Calculated properties

When tetragonal CrPPd5 in P4/mmm, No. 123 is calculated with GGA-PBEsol, the DOS near EF (about ±0.4 eV) is 0.702 states/eV per atom, the DOS spin polarization near EF is 72.12 % and the highest spin moment of any atom is 3.123 Bohr magnetons.
We ran GGA-PBEsol on a neutral Au-on-Al antisite in Zr3Pt2AuAl3 in P31m (54-atom cell) and found that its DOS near EF (about ±0.4 eV) is 0.553 states/eV per atom.
When a neutral interstitial O atom in cubic In2Zn in Fm-3m, No. 225 (calculated in a cell of 24 atoms) is calculated with HISS (remark: doubtful), the DOS near EF (about ±0.4 eV) is 0.274 states/eV per atom.
When a neutral Ga vacancy (9-fold site) in Mg4LaGa3 in P4/mmm (32-atom cell) is calculated with DFT-LDA, the DOS near EF (about ±0.4 eV) is 0.417 states/eV per atom.